TlSe-type InGaTe2 (I4/mcm), electrons | r²SCAN + SOC (remark: The undoped crystal's own electrons and holes change the coefficient by 10 μV/K or more up to 10²⁰ per cm³ at 300 K, up to 10²⁰ at 600 K and up to 10²⁰ at 900 K, and the second set's often at heavier doping and lower temperature too. Those values hang on the overlap, and on giving electrons and holes the same relaxation time. r2SCAN can close a real gap. HSE06 gives these bands a gap of 0.05 eV) | S (600 K, doping 1e+18 cm⁻³) -26 μV K⁻¹ | S (600 K, doping 1e+19 cm⁻³) -35 μV K⁻¹ | S (600 K, doping 1e+20 cm⁻³) -100 μV K⁻¹ | S (600 K, doping 1e+21 cm⁻³) -47 μV K⁻¹
K2AlF5 (P4/mmm) | r²SCAN | conduction-band Fröhlich electron–phonon coupling constant 5.43 | electron polaron binding energy E$_{p}$ 246 meV | conduction-band polaron mass 3.2 m_e | Fröhlich electron-phonon coupling parameter for holes 16.5 | average longitudinal optical (LO) phonon energy 42 meV
orthorhombic ordered Ba$_{1.5}$Ca$_{0.5}$Si (Ibam), at 300 kelvin | r²SCAN | median heat-carrier MFP 8.7 nm | median phonon group velocity (heat-carrying modes) 1.5 km s⁻¹ | median phonon scattering time for heat-carrying modes 6.9 ps
KGaH2 (Cmcm), electrons | r²SCAN + SOC | S (300 K, doping 1e+18 cm⁻³) -344 μV K⁻¹ | S (300 K, doping 1e+19 cm⁻³) -162 μV K⁻¹ | S (300 K, doping 1e+20 cm⁻³) -49 μV K⁻¹
tetragonal Sr$_{4}$BiNTe (I4mm), valence-band holes | r²SCAN + SOC (remark: The undoped crystal's own electrons and holes change the coefficient by 10 μV/K or more up to 10¹⁸ per cm³ at 900 K, and the second set's often at heavier doping and lower temperature too. Those values hang on the gap, and on giving electrons and holes the same relaxation time. r2SCAN usually makes a gap too narrow. HSE06 gives these bands a gap of 0.94 eV) | peak thermoelectric power factor per relaxation time at 300 K for a thermopower magnitude of 100 μV/K or more 3.4 ×10¹⁰ W/(m K² s) | peak thermoelectric power factor per relaxation time at 600 K for a thermopower magnitude of 100 μV/K or more 12 ×10¹⁰ W/(m K² s)
orthorhombic La$_{2}$TeO$_{6}$ (P2$_{1}$2$_{1}$2$_{1}$), valence-band holes | r²SCAN + SOC (remark: The holes are so heavy that they may hop rather than move in bands, which the calculation assumes) | S (300 K, doping 1e+18 cm⁻³) 765 μV K⁻¹ | S (300 K, doping 1e+19 cm⁻³) 567 μV K⁻¹ | S (300 K, doping 1e+20 cm⁻³) 368 μV K⁻¹ | S (300 K, doping 1e+21 cm⁻³) 166 μV K⁻¹
orthorhombic Ta$_{2}$Ni$_{3}$S$_{8}$ (Pbam), at 300 kelvin | r²SCAN | lattice component of thermal conductivity (κ$_{l}$) 17 W/m-K | lattice thermal conductivity κ$_{l}$ in the absence of isotopic disorder 17 W/m-K | lattice thermal conductivity of a polycrystal with 100 nm grains 8.3 W/m-K | thermal diffusivity α (lattice only) 8.6 mm²/s | isochoric volumetric heat capacity 1.91 MJ/(m³ K) | anharmonic phonon line width in % of frequency (heat-capacity-weighted average) 0.63
hexagonal Gd$_{3}$NiAlS$_{7}$ (P6$_{3}$) | r²SCAN | Gd RMS displacement per axis at 298 K 0.090 Å | Ni RMS displacement per axis at 298 K 0.091 Å | Al RMS displacement per axis at 298 K 0.088 Å | S RMS displacement per axis at 298 K 0.090 Å